## CHfN4V4 (space group R3m)
GFN1-xTB (tight binding) results
remark: doubtful: it relaxed to a cell whose proportions differ from the given one's by over 8%
average volume per atom: 9 Å³/atom

## Sr2HfNbO6 (space group P4/mmm)
GGA-PBE results
average volume per atom: 14 Å³/atom

## sodium germanate (Na2GeO3) (space group Cmc21)
GGA-PBEsol results
CBM effective mass: 0.42 mₑ

## HfZrN2 (space group P4/mmm), on the lattice of HfTiN2
GGA-PBE results
DOS near E_F (about ±0.2 eV): 0.284 states/eV per atom
mean Fermi velocity ⟨v_F⟩: 10.72 10⁵ m/s
polycrystalline shear modulus in the Voigt-Reuss-Hill approximation: 198.0 GPa
E_VRH: 508.4 GPa
C11: 640.1 GPa
C12: 361.5 GPa